DFT results

the exchange reaction WH3Cl2(g) + SiH4(g) → WH4Cl(g) + SiH3Cl(g) was studied in transition-state theory with Eckart tunneling on PBE0-D3(BJ)//ωB97X-D3(BJ) (remark: not checked against measurements; strong spin-orbit coupling is left out), where its log10 of the bimolecular rate constant in cm³/(molecule·s) at 100 °C (high-pressure limit) equals -22.8, its log10 of the bimolecular rate constant in cm³/(molecule·s) at 200 °C (high-pressure limit) equals -20.8, its log10 of the bimolecular rate constant in cm³/(molecule·s) at 300 °C (high-pressure limit) equals -19.4 and its log10 of the bimolecular rate constant in cm³/(molecule·s) at 400 °C (high-pressure limit) equals -18.4.
the gas-phase protolysis PtF6 + HCl → PtClF5 + HF was studied in transition-state theory with Eckart tunneling on ωB97M-V//ωB97X-D3(BJ) (remark: this method missed its lab check on rates; overstated, as the saddle lies below the reactants; strong spin-orbit coupling is left out), where its log10 of the bimolecular rate constant in cm³/(molecule·s) at 100 °C (high-pressure limit) equals -11.1, its log10 of the bimolecular rate constant in cm³/(molecule·s) at 200 °C (high-pressure limit) equals -11.0, its log10 of the bimolecular rate constant in cm³/(molecule·s) at 300 °C (high-pressure limit) equals -11.0 and its log10 of the bimolecular rate constant in cm³/(molecule·s) at 400 °C (high-pressure limit) equals -11.0.
Within transition-state theory with Eckart tunneling on PW6B95-D3(BJ)//ωB97X-D3(BJ), the gas-phase protolysis Mo(CH2CHCH2)Cp(CO)2 + H2O2 → Mo(OOH)Cp(CO)2 + CH3CHCH2 (remark: the same calculation in ωB97M-V missed its lab check on rates; part of the path wasn't followed, so the barrier may be higher) is found to have a log10 of the bimolecular rate constant in cm³/(molecule·s) at 100 °C (high-pressure limit) of -27.3, a log10 of the bimolecular rate constant in cm³/(molecule·s) at 200 °C (high-pressure limit) of -24.6, a log10 of the bimolecular rate constant in cm³/(molecule·s) at 300 °C (high-pressure limit) of -22.8 and a log10 of the bimolecular rate constant in cm³/(molecule·s) at 400 °C (high-pressure limit) of -21.4.
the gas-phase abstraction Ru(CH2CHCH2)2(cod) + OH → Ru(cyclo[CH2CH2CHCHCH2CHCHCH])(CH2CHCH2)2 + H2O (cod: 1,5-cyclooctadiene) was studied in transition-state theory with Eckart tunneling on r²SCAN-D4//ωB97X-D3(BJ) (remark: not checked against measurements; overstated, as the saddle lies below the reactants), where its log10 of the bimolecular rate constant in cm³/(molecule·s) at 100 °C (high-pressure limit) equals -9.3, its log10 of the bimolecular rate constant in cm³/(molecule·s) at 200 °C (high-pressure limit) equals -9.5, its log10 of the bimolecular rate constant in cm³/(molecule·s) at 300 °C (high-pressure limit) equals -9.8 and its log10 of the bimolecular rate constant in cm³/(molecule·s) at 400 °C (high-pressure limit) equals -10.1.